According to rev-vdW-DF2, the dissociation of adsorbed AlHF2 into adsorbed AlHF and F on the Al/Ir-terminated IrAl(110) surface (remark: the saddle has no imaginary mode on a rigid slab) has an Al-F separation at the saddle point for the dissociating bond of 3.27 Å, a net atomic Bader charges summed over the adsorbate in the transition state of 0.12 e and a ZPE correction to the forward barrier of -0.02 eV.